Computed values

Na₄BaSb₂ (space group R-3m, rhombohedral) by GGA-PBEsol -> volume per atom 30.8 Å³ per atom
GaAl4As5 (space group Cm) by LDA -> computed lowest direct band-gap energy E_dir 1.690 eV